Computed values

formula & symmetry & system & theory & remark & result \\
\hline
gaseous SnH3(OH) & - & name: trihydrido(hydroxo)tin & PBE0-D3(BJ)//ωB97X-D3(BJ) & not checked against measurements; the ion is at best metastable & adiabatic electron affinity 0.00 eV; anion vertical detachment energy 1.35 eV \\
amorphous indium zinc oxide with an atomic In:Zn ratio of 1:2 & - & O atom (bonded to 1 In and 3 Zn; 2.86 Å from the defect) at an O vacancy (charge 0; the missing O was bonded to 1 In and 3 Zn; nearest metals In at 1.3 Å, Zn at 1.7 Å, Zn at 2.4 Å, Zn at 2.6 Å and Zn at 3.5 Å) & HSE06 on r2SCAN geometries & such values missed their lab check; a learned potential made the glass & quadrupole coupling C_Q of ¹⁷O 2.41 MHz \\
InGaZnO4 (amorphous) & - & Zn atom (with a share of the trapped electrons; neighbours O at 1.96, 1.97 and 1.97 Å; nearest metal In at 2.73 Å; 2.45 Å from the defect) at interstitial H (charge -1; as a hydroxyl; nearest metals Zn at 2.4 Å, Zn at 2.6 Å, In at 2.8 Å, In at 2.8 Å and In at 2.9 Å) & HSE06 on r2SCAN geometries & such values missed their lab check; a learned potential made the glass; it may ionize in a larger cell; metals trap two of the electrons, and in HSE06 such forms are almost never as stable as charge +1 & quadrupole coupling C_Q of ⁶⁷Zn -13.3 MHz; field-gradient asymmetry η 0.36 \\
the gas-phase ion-pair formation e⁻ + Te(SiMe3) → Te⁻ + SiMe3⁺ + e⁻ & - & - & B2GP-PLYP-D3(BJ)//ωB97X-D3(BJ) & not checked against measurements & thermochemical threshold energy at 0 K 7.24 eV \\
Ti(NMe2)4 adsorbed on Si0.5Ge0.5(100)-(2×1), with one H on each dimer atom & - & intact molecule, surface coverage 0.82 nm^-2 & HSE06-D3//r2SCAN+rVV10 & not checked against measurements; one random arrangement of the alloy & adsorption energy (negative if bound) -0.79 eV \\
3C-SiC (F-43m) with Sn on 3.12% of the C sites (1.5×10²¹ cm⁻³) & - & periodic array of neutral dopants, at the undoped r2SCAN lattice, no spin-orbit coupling & TASK on r2SCAN geometries & not checked against measurements & theoretical band gap of the undoped host 1.990 eV; theoretical gap between the doped cell's filled and empty bands (at the sampled k-points) 0.506 eV \\
lanthanum-doped GaN, hexagonal BN-like polymorph with planarity enforced, 16.7% cation-site doping & - & epitaxially strained to the (0001) plane of the wurtzite phase at -2% biaxial strain, single Ga40La8N48 SQS & r2SCAN+rVV10 & - & mean Bader charge of Ga 1.60 e; mean Bader charge of La 1.88 e; mean Bader charge of N -1.65 e \\
Al-terminated CsCl-type NiAl(100) roughened by 0.5 monolayer of its own atoms on random lattice sites & - & mean of 2 samples, 131 Å² surface cell & r2SCAN & not checked against measurements & fraction of reflected electrons that keep their in-plane wavevector 0.15; fraction of electrons reflected into another band 0.19 \\
α-tantalum & - & vacancy-assisted diffusion of substitutional molybdenum on tantalum sites, path: the lowest for long-range travel & r2SCAN & - & migration barrier 1.38 eV \\
gas-phase dissociation Cu(PMe3)⁺ → Cu + PMe3⁺ & - & - & ωB97M-V//ωB97X-D3(BJ) & not checked against measurements & dissociation energy at 0 K 3.55 eV \\
fluorinated bixbyite In2O3(111), with 3.4 F per nm² & - & reaction In(C2H5)* + F* + Zn(C2H5)2(g) → In(C2H5)2* + ZnF(C2H5)(g) at a top In atom (originally bonded to 3 O and 3 F), 1.78 nm² cell & rev-vdW-DF2//r2SCAN+rVV10 & not checked against measurements; a state may be metastable & reaction energy of the ligand's uptake 1.61 eV \\
W5Si3 & I4/mcm & stoichiometric crystal & RPBE + transition-state theory with r2SCAN vibrations & the same calculation in r2SCAN missed its lab check on diffusion in compounds; leaves out a mechanism that could be faster; a lower path may exist & Arrhenius activation energy at 300 °C of the net-transport (not tracer) diffusivity of whole formula units (along c) 3.08 eV; log10 of the net-transport (not tracer) diffusivity of whole formula units in cm²/s at 100 °C (along c) -42.5; log10 of the net-transport (not tracer) diffusivity of whole formula units in cm²/s at 300 °C (along c) -28.0; log10 of the net-transport (not tracer) diffusivity of whole formula units in cm²/s at 400 °C (along c) -24.0 \\
aqueous cleavage of the Si-Sb bond of SiH2(OH)-SbH2 (a cluster model of antimony-doped silicon) by HF & - & 3 additional explicit water molecules, 1 M etchant, associative mechanism & ωB97M-V/C-PCM//B3LYP-D4 & this method missed its lab check & Gibbs energy of the reactant complex relative to the separated reactants (25 °C) 24.4 kJ/mol; Gibbs energy of the first transition state relative to the separated reactants (Si-F forms and 2 H transfers, 25 °C) 61.4 kJ/mol; Gibbs energy of the first intermediate relative to the separated reactants (adduct, 25 °C) 54.7 kJ/mol; Gibbs energy of the second intermediate relative to the separated reactants (with the bond broken and a new group on the center, 25 °C) 31.3 kJ/mol; Gibbs energy of the product complex relative to the separated reactants (25 °C) -68.7 kJ/mol \\
unsupported 8-cation-layer HfO2 (100) slab cleaved from the tetragonal P42/nmc phase & - & Miller indices based on a 3.6 × 3.6 × 5.2 Å unit cell, replacement of 3 O with 2 N, 1 such per 37 Å² cell on each surface & HSE06 on r2SCAN+rVV10 geometries & not checked against measurements; it may have no barrier to the lower form; only metastable; the k-mesh can miss a band edge & ionisation energy (mean of both faces) 6.21 eV; electron affinity (mean of both faces) 1.61 eV; theoretical band gap (counting any surface states) 4.60 eV \\
clean (110) facet of W & - & reaction Hf(NMe2)4 → Hf(NMe2)3* + NMe2* (Hf(NMe2)4 = tetrakis(dimethylamido)hafnium) at a full inhibitor layer of butylamine (bound by BuNH2 → C4H10N* + ½ H2; 6.1 per nm²), at a gas pressure of 10 Pa, in a 1.48 nm² simulation cell & transition-state theory on r2SCAN+rVV10 & not checked against measurements; a surface atom is drawn up, over an unknown barrier; from a constrained structure, not a true saddle; the final products' energy is unknown; with estimated vibrations & log10 of the net rate per site in s⁻¹, ignoring competing reactions (150 °C) -113.9; log10 of the net rate per site in s⁻¹, ignoring competing reactions (250 °C) -93.5; log10 of the net rate per site in s⁻¹, ignoring competing reactions (350 °C) -79.6 \\
Ga/Ta co-substituted rutile TiO2 (1 Ga and 1 Ta per 8 f.u., each replacing one Ti) & - & energetically most favorable arrangement found, stress-free monoclinic cell (Cm) & HSE06 on r2SCAN+rVV10 geometries & not checked against measurements & theoretical band gap 3.60 eV \\
PtSn4-type IrSn4 & - & unit cell chosen so that c < a < b & r2SCAN & - & lattice constant a 6.343 Å; lattice constant b 11.559 Å; lattice constant c 6.330 Å \\
θ-aluminum oxide & - & hydrogen-magnesium pair (H_i–Mg_Al), most stable configuration of each charge state & HSE06 & the pair may not be bound; not checked against measurements & relaxation volume (charge -2, Fermi level at the valence band top) 11.4 Å³; relaxation volume (charge -2, Fermi level at the conduction band bottom) -3.1 Å³; slope of the formation energy with tensile biaxial strain in the (001) plane (charge -2, Fermi level at the valence band top) -199 meV/%; slope of the formation energy with tensile strain under uniaxial stress along [100] (charge -2, Fermi level at the valence band top) -74 meV/% \\
dissociation of BH2N(C(CH3)(NCH3))(CH3)* into Me-amd* and BH2* on Ru(10-11) & - & Me-amd: N,N'-dimethylacetamidinate & rev-vdW-DF2 & not checked against measurements & reaction energy (each species adsorbed separately) -0.02 eV \\
the reaction SiFI* → SiF* + I* on Si-terminated hexagonal MoSi2(10-11) & - & - & harmonic transition-state theory on RPBE//rev-vdW-DF2 & the surface itself rearranges & log10 of the forward rate constant in s⁻¹ (200 °C) 9.2; log10 of the forward rate constant in s⁻¹ (300 °C) 9.8; log10 of the forward rate constant in s⁻¹ (400 °C) 10.2; log10 of the backward rate constant in s⁻¹ (300 °C, per site at unit coverages) 5.5 \\
amorphous phase of In-Ga-Zn-O with 2:1:2 cation stoichiometry & - & O atom (bonded to 3 In; 3.99 Å from the defect) at an O vacancy holding one H (charge +1; as H on metal; the missing O was bonded to 3 In and 1 Ga; nearest metals Ga at 1.9 Å, In at 2.2 Å, In at 2.4 Å, In at 2.5 Å and Ga at 3.4 Å) & HSE06 on r2SCAN geometries & such values missed their lab check; a learned potential made the glass & quadrupole coupling C_Q of ¹⁷O 6.75 MHz \\
oxygen interstitial defect in a-In-Zn-O, In/Zn = 1/1 & - & at a site where it rests at charge 0 as a peroxide ion, with O bonded to Zn at 2.04 Å, In at 2.19 Å, In at 2.21 Å, and O bonded to Zn at 2.16 Å, In at 2.23 Å, Fermi level at the conduction band minimum, against ½O2 & HSE06 (relaxed in HSE06) & a learned potential made the glass; not checked against measurements, and a related check on crystals missed; one site in one model & formation energy (charge 0) 0.87 eV; formation energy (charge -1) 0.33 eV; formation energy (charge -2) -0.37 eV \\
OsAl & Pm-3m & interstitial nitrogen atom (N_i), NH3 and H2 partial pressures of 1 bar each, compound formation neglected & PBEsol on rescaled r2SCAN geometries & not checked against measurements & log10 of the solubility in N atoms per host atom (100 °C) -23.5; log10 of the solubility in N atoms per host atom (400 °C) -12.4; log10 of the solubility in N atoms per host atom (800 °C) -7.1 \\
gaseous CaMe & - & name: methylcalcium & r2SCAN-D4//ωB97X-D3(BJ) & not checked against measurements & vertical ionization energy 5.45 eV; adiabatic ionization energy 5.42 eV; vertical electron affinity 0.72 eV; adiabatic electron affinity 0.76 eV; anion vertical detachment energy 0.75 eV \\
the reaction SiF3N(CH3)2* → SiF2N(CH3)2* + F* on Co/Si-terminated CoSi(100) & - & - & harmonic transition-state theory on rev-vdW-DF2 & this method missed its lab check on barriers & log10 of the forward rate constant in s⁻¹ (200 °C) 4.5; log10 of the forward rate constant in s⁻¹ (300 °C) 5.8; log10 of the forward rate constant in s⁻¹ (400 °C) 6.7; log10 of the backward rate constant in s⁻¹ (300 °C, per site at unit coverages) -0.7; log10 of the reaction probability per collision from the gas (300 °C) -5.1 \\
rutile TiO2 with 2 Bi for Ti and 1 O vacancy in 12 formula units & - & lowest arrangement found, stress-free, space group Pm, the ideal rutile cell's axes a ≤ b, single domain at 0 K and fixed strain & PBEsol & the same calculation in r2SCAN+rVV10 missed its lab check; the rutile cell is partly reconstructed; the rutile cell can't hold a distortion that may lower it; a very soft mode makes the permittivity uncertain along one axis; functionals disagree on whether it's polar; the cell is polar, so this may be a frozen ferroelectric's response; undoped rutile TiO2 comes out much too soft & lowest principal static permittivity 30.5; middle principal static permittivity 46.3; highest principal static permittivity 65.1 \\
amorphous In-Ga-Zn oxide (In:Ga:Zn = 5:1:6) & - & In atom (bonded to 6 O at 2.05 to 2.42 Å), defect-free, quenched sample 3 & r2SCAN with semicore states & such values missed their lab check, which had only other elements; a learned potential made the glass & quadrupole coupling C_Q of ¹¹⁵In 254 MHz \\
SiCl* → Cl* + Si* on Rh(211) & - & - & r2SCAN+rVV10//rev-vdW-DF2 & the same calculation in rev-vdW-DF2 missed its lab check; the slab's lower magnetic state isn't used & activation barrier from the adsorbed reactant 0.52 eV \\
gas-phase addition of H2O to MoOF4 to form Mo(OH)2F4 & - & - & ωB97X-D3(BJ) & - & H-O distance (broken bond, in the product) 4.10 Å; H-O Mayer bond order (broken bond, in the product) 0.00; Mo-O distance (new bond in the product) 1.83 Å; Mo-O Mayer bond order (new bond in the product) 1.19; H-O distance (new bond in the product) 0.97 Å; H-O Mayer bond order (new bond in the product) 0.93 \\
clean (110) surface of RuAl & - & surface Ru atom (bonded to 6 Al and 4 Ru, and to Cl of the adsorbate; 0.1 Å above the adsorbate-free surface's top heavy atom; one of 2 alike) beside adsorbed atomic Cl, coverage 1.00 × 10¹⁴ cm⁻² & RPBE ΔSCF on r2SCAN+rVV10 geometries & its lab check passed, but had no case like this & core-level Ru 3d5/2 binding-energy shift (relative to the substrate's own line) -0.02 eV \\
CrB-type HfAl & - & after r2SCAN structural relaxation, unit cell with a < c < b & PBEsol + Boltzmann transport with a constant relaxation time & the same calculation in r2SCAN missed its lab check on Hall coefficients for a constant mean free path; so anisotropic that a polycrystal's value can lie far from the mean & ordinary weak-field Hall coefficient at 295 K (negative if electron-like) (field along a) 10.3 ×10⁻¹⁰ m³/C; ordinary weak-field Hall coefficient at 295 K (negative if electron-like) (field along b) 0.617 ×10⁻¹⁰ m³/C; ordinary weak-field Hall coefficient at 295 K (negative if electron-like) (field along c) 1.06 ×10⁻¹⁰ m³/C; ordinary weak-field Hall coefficient at 295 K (negative if electron-like) (averaged over directions) 3.98 ×10⁻¹⁰ m³/C \\
hexagonal lanthana & - & manganese at the lanthanum position (Mn_La), net spin moment: 3 μB for charge +1, 4 μB for charge 0, metastable defect configuration for charge 0 & DD-r2SCAN + one-dimensional multiphonon theory with HSE06 coupling & one charge is never the lowest (negative U); from an extrapolated curve; other routes probably dominate; such values missed their lab check badly, and real capture can be far faster & direct multiphonon capture cross-section at 300 K (electron capture at charge +1) 3.4e-24 cm² \\